crystal  space group  method  remark  result
cubic BaO (100)/cubic ZnS (110) interface, coincidence cell 2  -  r²SCAN+rVV10  -  work of separation per unit area 0.579 J/m²; closest atomic contact across the interface 1.91 angstrom; interface dipole potential step ΔV -1.99 eV
Pm-3m CsAu(110) on F-43m GaSb(110)  -  r²SCAN+rVV10  -  work of separation per unit area 0.497 J/m²; closest atomic contact across the interface 2.59 angstrom; interface dipole potential step ΔV -2.31 eV
Ir on ZnTe(001)  -  r²SCAN with HSE06 band edges  this method failed a lab check: a barrier's change between two contacts on one III–V crystal; this method failed a lab check: a barrier's change between two nitrides or other such compounds on Si or Ge  φ$_{Bn}$ 1.52 eV; φ$_{Bp}$ 0.438 eV
rhombohedral Sr$_3$P$_2$O$_8$ (0001) deposited on rhombohedral AlF$_3$ (0001)  -  r²SCAN+rVV10 with HSE06 band edges  -  band offset VBM(Sr$_3$P$_2$O$_8$) − VBM(AlF$_3$) 8.64 eV; band offset CBM(Sr$_3$P$_2$O$_8$) − CBM(AlF$_3$) 5.43 eV
Fe(110) on NaTaO3(010) (orthorhombic perovskite structure)  -  r²SCAN+rVV10  -  interface spacing 2.10 angstrom
film of Sn (100) on LiNbO$_3$ (11$\bar{2}$0)  -  r²SCAN+rVV10  this method failed a lab check: a work of adhesion's change between two substrates  interface separation energy 0.370 J/m²; work of adhesion W$_{ad}$ (at most 2γ_metal) 0.369 J/m²; Young contact angle θ$_Y$ 112 deg
cubic Fe$_4$N (100)/monoclinic TaSb$_2$ (20$\bar{1}$) interface  -  r²SCAN+rVV10  -  work of separation per unit area 2.87 J/m²; closest atomic contact across the interface 2.57 angstrom; contact potential difference Φ(Fe$_4$N) − Φ(TaSb$_2$) -0.110 eV
ordered Sr$_{0.5}$Ca$_{0.5}$  P$\bar{6}$m2  r2SCAN meta-GGA  -  shear modulus G 7 GPa; E-modulus 18 GPa